DFT results

Within r2SCAN with HSE06's shift, amorphous Ga70Zn30 oxide (remark: a learned potential made the glass) is found to have an optical constant n at 633 nm of 1.916. amorphous In2O3-ZnO (molar ratio 44.9:55.1) was studied in r2SCAN with HSE06's shift (remark: a learned potential made the glass), where its optical constant n at 633 nm equals 2.139. Within r2SCAN with HSE06's shift, amorphous In2O3-SnO2-Ga2O3 (23 mol% SnO2 and 7.1 mol% Ga2O3, balance In2O3) (remark: a learned potential made the glass) is found to have an optical constant n at 633 nm of 2.129. Within r2SCAN with HSE06's shift, amorphous SnO2–Ga2O3–ZnO (50.9 mol% SnO2, 21.2 mol% Ga2O3, 27.9 mol% ZnO) (remark: a learned potential made the glass) is found to have an optical constant n at 633 nm of 2.010. amorphous H43Si57 (mass density 1.769 g cm⁻³) was studied in r2SCAN with HSE06's shift (remark: a learned potential made the glass; this method failed a lab check: refractive index), where its optical constant n at 633 nm equals 2.922. amorphous ZnO-doped SnO2 (23 mol% ZnO) was studied in r2SCAN with HSE06's shift (remark: a learned potential made the glass), where its optical constant n at 633 nm equals 2.080. amorphous SnO2–Ga2O3–SiO2 (77.9 mol% SnO2, 16.3 mol% Ga2O3, 5.8 mol% SiO2) was studied in r2SCAN with HSE06's shift (remark: a learned potential made the glass), where its optical constant n at 633 nm equals 2.000. Within r2SCAN with HSE06's shift, amorphous ZnO–In2O3–HfO2–SnO2 (78.1 mol% ZnO, 7 mol% In2O3, 9.6 mol% HfO2, 5.3 mol% SnO2) (remark: a learned potential made the glass) is found to have an optical constant n at 633 nm of 2.070. Within r2SCAN with HSE06's shift, amorphous ZnO–Ga2O3 (76.5 mol% ZnO, 23.5 mol% Ga2O3) (remark: a learned potential made the glass) is found to have an optical constant n at 633 nm of 1.965. Within r2SCAN with HSE06's shift, amorphous Si43N31H26 at 2.597 g/cm³ (remark: a learned potential made the glass; this method failed a lab check: refractive index) is found to have an optical constant n at 633 nm of 2.687. amorphous Sn57Ga20In17Zn6 oxide was studied in r2SCAN with HSE06's shift (remark: a learned potential made the glass), where its optical constant n at 633 nm equals 2.058. Within r2SCAN with HSE06's shift, amorphous ZnO–ZrO2–WO3–Ga2O3 (58.8 mol% ZnO, 27.8 mol% ZrO2, 10.3 mol% WO3, 3.1 mol% Ga2O3) (remark: a learned potential made the glass) is found to have an optical constant n at 633 nm of 2.067. Within r2SCAN with HSE06's shift, amorphous Si0.4N0.3H0.3 (mass density 1.985 g cm⁻³) (remark: a learned potential made the glass; this method failed a lab check: refractive index) is found to have an optical constant n at 633 nm of 2.241. amorphous SnO2-ZnO-In2O3 (molar ratio 64.1:25.4:10.5) was studied in r2SCAN with HSE06's shift (remark: a learned potential made the glass), where its optical constant n at 633 nm equals 2.089. amorphous In2O3–HfO2–SnO2 (37.9 mol% In2O3, 40 mol% HfO2, 22.1 mol% SnO2) was studied in r2SCAN with HSE06's shift (remark: a learned potential made the glass), where its optical constant n at 633 nm equals 2.070. Within r2SCAN with HSE06's shift, amorphous ZnO–SiO2–WO3 (66 mol% ZnO, 25 mol% SiO2, 9 mol% WO3) (remark: a learned potential made the glass) is found to have an optical constant n at 633 nm of 1.795. amorphous Zn75Hf25 oxide was studied in r2SCAN with HSE06's shift (remark: a learned potential made the glass), where its optical constant n at 633 nm equals 2.024. amorphous In2O3-Ga2O3 (35 mol% Ga2O3, balance In2O3) was studied in r2SCAN with HSE06's shift (remark: a learned potential made the glass), where its optical constant n at 633 nm equals 2.060. amorphous N23Si77 (mass density 2.655 g cm⁻³) was studied in r2SCAN with HSE06's shift (remark: a learned potential made the glass; this method failed a lab check: refractive index), where its optical constant n at 633 nm equals 3.638. Within r2SCAN with HSE06's shift, amorphous ZnO–MgO–Ga2O3–In2O3 (66.3 mol% ZnO, 23.2 mol% MgO, 6.1 mol% Ga2O3, 4.4 mol% In2O3) (remark: a learned potential made the glass) is found to have an optical constant n at 633 nm of 1.955. amorphous Ga2O3–SnO2 (46 mol% Ga2O3, 54 mol% SnO2) was studied in r2SCAN with HSE06's shift (remark: a learned potential made the glass), where its optical constant n at 633 nm equals 1.985. Within r2SCAN with HSE06's shift, amorphous ZnO–SnO2–Ga2O3 (55.9 mol% ZnO, 32.4 mol% SnO2, 11.7 mol% Ga2O3) (remark: a learned potential made the glass) is found to have an optical constant n at 633 nm of 2.016. Within r2SCAN with HSE06's shift, amorphous SnO2-Ga2O3-In2O3 (molar ratio 62.1:26.2:11.7) (remark: a learned potential made the glass) is found to have an optical constant n at 633 nm of 2.024. amorphous SnO2-ZnO (molar ratio 51:49) was studied in r2SCAN with HSE06's shift (remark: a learned potential made the glass), where its optical constant n at 633 nm equals 2.060.